Calculated properties

Within r²SCAN, migration of Mg atoms through the bulk iridium lattice (remark: this method missed its lab check) is found to have a migration barrier of the pair of substitutional Mg and a vacancy on Ir sites of 2.66 eV.